First-principles data

Task: estimate the HSE06 on r²SCAN geometries result for the perfect screw dislocation in gallium arsenide (GaAs) [F-43m] (Burgers vector b = 1/2⟨110⟩, ξ = ⟨110⟩, lowest-energy core configuration among those tried, dipole supercell, d_core–core = 20 Å) (remark: not checked against measurements; a split core, whose energy depends on the cell; the lowest core is split in two, so its energy depends on the cell).
Answer: total dislocation energy per unit length, core plus elastic 0.754 eV/Å